Simulation summary

* a single Rh adatom at an A step (with a square microfacet), with Ru in every second site of its edge, of Rh(111): transition-state theory on r2SCAN+rVV10 with PBEsol's prefactor (remark: this method missed its lab check on barriers; the slab's magnetism may be an artefact; the added element's arrangement is assumed; the prefactor is assumed, and may be tenfold off) rate per path of descending the step by exchange (25 °C) 7.6e+07 s⁻¹, rate per path of descending the step by exchange (100 °C) 6.2e+08 s⁻¹, rate per path of descending the step by exchange (250 °C) 6.8e+09 s⁻¹, rate per path of descending the step by exchange (400 °C) 2.6e+10 s⁻¹
* a single Mo adatom at a B step (with a triangular microfacet) of Ir(111): transition-state theory on RPBE with r2SCAN+rVV10's prefactor (remark: the same calculation in r2SCAN+rVV10 missed its lab check on barriers; the prefactor is assumed, and may be tenfold off) rate per path of descending the step by exchange (25 °C) 4.9e+06 s⁻¹, rate per path of descending the step by exchange (100 °C) 7.4e+07 s⁻¹, rate per path of descending the step by exchange (250 °C) 1.7e+09 s⁻¹, rate per path of descending the step by exchange (400 °C) 9.2e+09 s⁻¹